Simulation summary

CdGa4Sb4Se in R3m
functional: r2SCAN+rVV10
density: 5.59 g cm⁻³
ΔE vs. competing phases: 7 meV atom⁻¹
E_coh: 3.04 eV atom⁻¹

SrAu3Ga4(101) surface in P4/mmm
functional: DFT (r2SCAN)
WF: 3.3 eV

ScMgIn in P6_3/mmc
functional: DFT (r2SCAN)
average volume per atom: 22 Å^3/atom

Mn3Ga2Al2 in I4/mmm
functional: DFT (r2SCAN)
density: 5.95 g cm⁻³
ΔE vs. competing phases: 65 meV atom⁻¹
E_coh: 3.42 eV atom⁻¹
density of states at the Fermi energy: 0.34 per eV per atom

Li5IrZn2 in Pbam
functional: DFT (r2SCAN)
density: 5.13 g cm⁻³
ΔE vs. competing phases: 28 meV atom⁻¹
E_coh: 2.42 eV atom⁻¹
density of states at the Fermi energy: 0.29 per eV per atom

Y2RhGa3 in Cm
functional: DFT (r2SCAN)
density: 6.89 g cm⁻³
ΔE vs. competing phases: 37 meV atom⁻¹
E_coh: 4.53 eV atom⁻¹
density of states at the Fermi energy: 0.58 per eV per atom

PtS in P42/mmc, (100) surface
functional: DFT (r2SCAN)
surface energy σ: 1.1 J/m²

CaRu2Ge2 in I4/mmm, (001) surface
functional: DFT (r2SCAN)
surface energy σ: 1.1 J/m²

KNa7Al8Si8O32 in P1
functional: hybrid DFT (HSE06)
computed minimum direct band gap: 6.31 eV

Fe4Ni(431) surface in I4/m
functional: DFT (r2SCAN)
WF: 4.2 eV

Ba2BiTaO6 in C2/m
functional: DFT (r2SCAN)
magnetic moment: 0.0 μ_B/atom

Pr5Sn3 in P6_3/mcm
functional: DFT (r2SCAN)
average volume per atom: 33 Å^3/atom

HgCd2Te3 in Cc
functional: r2SCAN+rVV10
ΔH_f: -0.4 eV atom⁻¹

Hf2Mn3Ni in R-3m
functional: DFT (r2SCAN)
magnetic moment: 1.3 μ_B/atom

Li8Fe4O11 in P1
functional: PBE0
density: 3.59 g cm⁻³
ΔE vs. competing phases: 30 meV atom⁻¹

ZrTiC in Pmmn, (011) surface
functional: DFT (r2SCAN)
surface energy σ: 2.1 J/m²